Gd4CaO7 (P-1, No. 2)
functional: HSE06
theoretical VBM–CBM gap: 5.30 eV

SnMgCe (Pnma, No. 62)
functional: PBEsol
theoretical VBM–CBM gap: 0.00 eV

Zn2HgMgSe4 (I-4, No. 82)
functional: HSE06
theoretical VBM–CBM gap: 1.92 eV

Hf7Sr2O16 (R-3, No. 148)
functional: r2SCAN
theoretical VBM–CBM gap: 4.98 eV

Al2CaO4 (P21, No. 4)
functional: r2SCAN
theoretical VBM–CBM gap: 4.99 eV

InTmSr2Se5 (Cmc21, No. 36)
functional: HSE06
remark: 4f levels left out
theoretical VBM–CBM gap: 2.25 eV

Sc3PdCu8 (R-3m)
functional: r2SCAN
theoretical VBM–CBM gap: 0.00 eV

PdFe7Se16 (R-3, No. 148)
functional: r2SCAN
theoretical VBM–CBM gap: 0.00 eV

SrNaBr3 (R-3, No. 148)
functional: HSE06
theoretical VBM–CBM gap: 5.63 eV

Pb2O3 (P21/c, No. 14)
functional: G0W0 with spin-orbit coupling
theoretical VBM–CBM gap: 2.19 eV

Nb4Ba3O12 (P4/mmm, No. 123)
functional: HSE06
theoretical VBM–CBM gap: 0.00 eV

CuSc4S2 (R-3m, No. 166)
functional: HSE06
theoretical VBM–CBM gap: 0.00 eV